Calculated properties

According to DFT (PBEsol), BiGaSe3 (010) in P2_1/m (thickness t = 11.7 Å) (remark: doubtful: the cells may differ in a second way, such as a distortion that only some of them made, so their differences needn't come from the stated change) has a calculated smallest direct gap of 1.298 eV. According to DFT (PBEsol), a neutral P vacancy (9-fold site) in Ni4P4Sc3 in C2/m (33 atoms/cell) has an average DOS within approximately ±0.4 eV of the Fermi level of 0.448 states/eV per atom. At the DFT (PBEsol) level, lanthanum yttrium oxide in C2/m shows a mean La–neighbor distance (7 nearest neighbors) of 2.467 Å and a mean Y–neighbor distance (7 nearest neighbors) of 2.415 Å. At the r2SCAN+SOC level, Nb2W (001) in I4/mmm (thickness t = 4.9 Å) shows a calculated energy gap of 0.0 eV. According to DFT (PBEsol), a neutral O vacancy (site 2 of 3) in O6OsSr3 in P-1 (30 atoms/cell) has an average DOS within approximately ±0.4 eV of the Fermi level of 0.314 states/eV per atom, a spin polarisation near the Fermi level of 72.26 %, a net μ_spin per cell of 8 μ_B and a maximum spin magnetic moment on a single atom of 1.307 μ_B. According to r2SCAN+SOC, neutral antisite Sr on the Au sublattice in Au2Pd3Sr in P6/mmm (supercell size: 36 atoms, reference: pure elements) (remark: doubtful: it includes the strain energy of another functional's geometry) has an E_form of 0.1 eV. According to HSE06 hybrid DFT, Al5CuY3 in P-62m has a calculated energy gap of 0.0 eV. According to HSE12s, a sheet of Mo2Se3Te (remark: doubtful) has an ionisation energy of 5.9 eV. According to DFT (PBEsol), Fe3Hf2V3W2Zr2 in R3m has a magnetization M of 0.2 μ_B/atom. According to HSE12, neutral antisite Ag on the In sublattice (next to 3 Ag, 3 Au, 3 In and 2 Ni) in AgAuIn2Ni in P3m1 (30 atoms/cell) has an average DOS within approximately ±0.4 eV of the Fermi level of 0.346 states/eV per atom. According to r2SCAN+rVV10, Ba2IrNiZn6 in R-3m has an average DOS within approximately ±0.2 eV of the Fermi level of 0.283 states/eV per atom. At the rev-vdW-DF2 level, ordered MoS0.5Te1.5 in P3m1 shows a length of lattice vector a of 3.439 Å and a unit-cell parameter c of 13.62 Å. At the HSE06 hybrid DFT level, CoCu5Ni in C2/c (remark: doubtful: it includes the strain energy of another functional's geometry) shows an E_mix (ref. Co2Cu5 and Ni2Cu5, both Immm) of -39.42 meV per atom. At the HSE06 hybrid DFT level, VSnO4 in Cmmm shows a length of lattice vector a of 6.456 Å, a unit-cell edge length b of 6.506 Å, a unit-cell parameter c of 3.089 Å, a mass per unit volume of 5.981 g/cm³, an avg. NN distance r_NN of 1.936 Å and a mean V–neighbor distance (6 nearest neighbors) of 1.935 Å. According to rev-vdW-DF2, Sr substituting for Ca in Ca2Pd3Bi in R-3m (25% Sr) has an average DOS within approximately ±0.4 eV of the Fermi level of 0.457 states/eV per atom. At the HSE12s level, the (11-20) surface of FePt2Au in R-3m (8.3 Å film) shows a calculated energy gap of 0.0 eV.